tetragonal HfO<sub>2</sub>:Si,Sn (P42/nmc, 6.25% Si and 6.25% Sn relative to all cations), stress-free, one quasi-random Hf28Si2Sn2O64 cell by r²SCAN+rVV10 (remark: not checked against measurements; the tetragonal cell is distorted, and is tetragonal only on average) => tr(ε<sub>∞</sub>)/3 4.61
Hf<sub>0.5</sub>Zr<sub>0.5</sub>O<sub>2</sub>:Pr (6.25 cat%) in the monoclinic P21/c phase with compensating V_O on 1.56% of sites, stress-free, one quasi-random Hf15Zr15Pr2O63 cell by HSE06 (remark: not checked against measurements) => tr(ε<sub>∞</sub>)/3 4.34
ZrO<sub>2</sub>:Ho (6.25 cat%) in the monoclinic P21/c phase with compensating V_O on 1.56% of sites, stress-free, one quasi-random Zr30Ho2O63 cell by r²SCAN+rVV10 (remark: not checked against measurements) => tr(ε<sub>∞</sub>)/3 4.79
polar orthorhombic Hf<sub>0.5</sub>Zr<sub>0.5</sub>O<sub>2</sub> (space group Pca2_1) with 3.12% of the cations replaced by Y and 1.56% of the anions replaced by F, stress-free, one quasi-random Zr16Hf15YO63F cell by HSE06 (remark: not checked against measurements) => tr(ε<sub>∞</sub>)/3 4.51
tetragonal (P42/nmc) HfO2 with Lu on 6.25% of the cation sites and compensating vacancies on 1.56% of the O sites, clamped to the polar phase's (111) plane at +2% biaxial strain, in its own lowest orientation, one quasi-random Hf30Lu2O63 cell by r²SCAN+rVV10 (remark: not checked against measurements; the tetragonal cell is distorted, and is tetragonal only on average) => tr(ε<sub>∞</sub>)/3 4.65
charge-compensated Y-doped tetragonal Hf<sub>0.25</sub>Zr<sub>0.75</sub>O<sub>2</sub> (P42/nmc) with Y on 6.25% of cation sites and vacancies on 1.56% of O sites, stress-free, one quasi-random Zr23Hf7Y2O63 cell by r²SCAN+rVV10 (remark: not checked against measurements) => tr(ε<sub>∞</sub>)/3 4.96
Hf<sub>0.5</sub>Zr<sub>0.5</sub>O<sub>2</sub> in the tetragonal P42/nmc structure with Y replacing 12.5% of the cations and F replacing 6.25% of the anions, stress-free, one quasi-random Hf14Zr14Y4O60F4 cell by LDA (remark: not checked against measurements; the cell is held, and may deform if free) => tr(ε<sub>∞</sub>)/3 5.12
tetragonal (P42/nmc) ZrO2 with Si on 3.12% of the cation sites and Sn on 3.12% of the cation sites, stress-free, one quasi-random Zr30SiSnO64 cell by HSE06 (remark: not checked against measurements) => tr(ε<sub>∞</sub>)/3 4.66